LAK on r2SCAN geometries gives an In atom (bonded to 6 O; 3.37 Å from the defect) at interstitial H (charge -1; as H on metal; nearest metals Zn at 1.6 Å, In at 1.9 Å, Zn at 2.4 Å, Zn at 2.5 Å and Ga at 2.9 Å) in amorphous In-Ga-Zn oxide (In:Ga:Zn = 2:1:3) (remark: such values missed their lab check, which had only other elements; a learned potential made the glass; usually not the lowest form at this charge; the sign means little, as η is near 1) a ¹¹⁵In C_Q of 168 MHz. TASK on r2SCAN+rVV10 geometries gives (001)-oriented polar orthorhombic Hf0.5Zr0.5O2 (space group Pca2_1) between short-circuited (110)-oriented molybdenum electrodes (10 cation planes thick, ordered alloy, bcc Mo strained to fit the film, abrupt single-domain model, polarization counted from cubic fluorite) (remark: not checked against measurements) a through-thickness electric field in the film (positive along P, negative against it) of -0.5 MV/cm. r2SCAN meta-GGA gives Cd migration by the interstitial mechanism in Mo2C (Pbcn) (axes a < c < b) a QB(Cd, TS) from Bader charge analysis of 0.10 e, a m_Cd at the TS of 0 μB, a transition-state relaxation volume of 19.8 Å3, a minimum Cd-C distance at the transition state of 2.37 Å and a minimum Cd-Mo distance at the transition state of 2.44 Å. LAK on r2SCAN geometries predicts that an H atom (of a hydroxyl; nearest O at 0.975 and 1.79 Å; its O has Ga at 1.95 Å (which has 5 O), In at 2.16 Å (5 O)) at interstitial H (charge +1; as a hydroxyl; nearest metals Ga at 2.4 Å, Ga at 2.4 Å, In at 2.8 Å, In at 2.9 Å and Ga at 3.0 Å) in amorphous In-Ga oxide (In:Ga = 1:1) (remark: such values missed their lab check, which had only other elements; a learned potential made the glass; includes a lasting rearrangement of the glass) has a C_Q(²H) of 0.262 MHz and an asymmetry ηQ of the quadrupole coupling tensor of 0.03.